First-principles data

Within HSE, interstitial H near the interface of amorphous Al2O3 on β-Ga2O3(-201) (d = 1.2 Å from interface 2 into a-Al₂O₃, bonding: 1 O (q = +1), 1 Ga (q = -1)) (remark: one site in one model; one charge is only metastable; this method missed its lab check) is found to have a (+1/0) charge transition level above the VBM of β-Ga₂O₃ of 5.87 eV, a transition level below conduction band of β-Ga2O3 (+1/0) of -1.68 eV, a +1/0 trap level above the valence band edge of amorphous Al₂O₃ of 5.16 eV and a trap level (+1/0) below EC of a-Al₂O₃ of 0.28 eV.
the gas-phase insertion SnCl4 + SiCl2 → Sn(SiCl3)Cl3 was studied in ωB97M-V//ωB97X-D3(BJ) (remark: this method missed its lab check on activation energies), where its ΔH‡ (298 K, singlet path, vs. separated reactants) equals 0.9 kJ mol⁻¹.
Within scalar-relativistic r²SCAN, an isolated Br⁰–Pb⁰ atom pair (collision treated classically, repulsive wall only, lowest state found, as a function of relative translational energy) (remark: not checked against measurements) is found to have an elastic momentum-transfer cross section Qm at 100 eV of 5.37 Å², an elastic momentum-transfer cross section Qm at 300 eV of 3.43 Å², an elastic momentum-transfer cross section Qm at 1000 eV of 1.95 Å² and an elastic momentum-transfer cross section Qm at 3000 eV of 1.07 Å².
gaseous Hf(OSiH2OSiH2CH3)(CH3)Cp2 was studied in ωB97X-D3(BJ), where its net dipole moment equals 2.53 D.